ωB97X-D3(BJ) run on the gas-phase ligand exchange W((CH3)3CN)2(N(CH3)2)2 + SiH2Cl2 → W((CH3)3CN)2(N(CH3)2)Cl + SiH2ClN(CH3)2 finished: W–N bond distance (reacting bond, first reactant) = 1.97 Å, Mayer bond order of the first reactant's reacting tungsten–nitrogen bond = 1.06, Hirshfeld atomic charge on tungsten in reactant 1 = 0.65 e, reacting Si-Cl bond distance in reactant 2 = 2.04 Å, MBO(Si–Cl) for the reacting bond in the second reactant = 1.18, Si Hirshfeld charge (reactant 2) = 0.35 e